Calculated properties

1. Cr3Fe(0001) (R-3m), 6.4 Å thin film: DFT-PBEsol DOS near E_F (about ±0.2 eV) 1.325 states/eV per atom, spin polarization near the Fermi level 8.39 %, largest on-site spin moment 2.125 μB
2. β-TaNO (P21/c), (110) surface, 3.5 Å film: hybrid DFT (HSE06) E_vac − E_CBM 3.52 eV
3. Nb4RhPt3(110) (P4/mmm), 7.9 Å thin film: hybrid DFT (HSE06) computed band gap 0.00 eV
4. Ti2Pd2Ag, (100) film, about 15 Å thick (on the ordered crystal's own axes), with Cu for the outermost Pd: DFT-PBEsol mean distance to the closest neighbouring atom 2.630 Å, thickness d from the bottommost to the topmost atom 13.20 Å, d_NN between a substituted site and the rest of the film 2.582 Å
5. Y6CoCu5(001) (Immm), 14.4 Å thin film: HSE12 computed band gap 0.00 eV
6. La2IrIn8 (Cmmm), Zr incorporated on the La sublattice, 1/6 substitution: SevenNet-0 (machine-learned potential) ΔE_sub 1.16 eV
7. TiTaIr2(110) (P4/mmm), 4.1 Å thin film: DFT-PBEsol surface energy σ 2.78 J m⁻²
8. V2FePt3 (Cmmm): PBEsol+DMFT (remark: not the ground state) largest paramagnetic-state d-shell local moment at long times 1.835 μB, max. d-shell μ_inst 2.427 μB, mass enhancement factor 2.461
9. Ba7Sr4Ca(10-10) (P-3m1), 11.7 Å thin film: DFT-PBEsol work function φ 2.50 eV
10. PdCrO4 (Cmmm): r²SCAN+rVV10 (remark: doubtful: it includes the strain energy of another functional's geometry) heat of formation -1.35 eV/atom
11. K2PbSn2Se4 (C2/m), Sb incorporated on the Sn sublattice, 1/12 substitution: DFT-PBEsol (remark: doubtful) ΔE_sub 1.03 eV
12. TiGeTe6 (C2/m): r²SCAN+rVV10 computed direct band gap 0.488 eV
13. In2Hf2O7 (C2/m): DFT (r2SCAN) heat of formation -2.81 eV/atom
14. CaAgGe2 (P21/m): hybrid DFT (HSE06) DOS near E_F (about ±0.2 eV) 0.209 states/eV per atom
15. Ga2GeSe (I-42d): M06-SX (remark: doubtful) hole effective mass (harmonic mean over directions) 0.161 m0
16. Sc3VO6 (R-3): DFT (r2SCAN) largest on-site spin moment 1.628 μB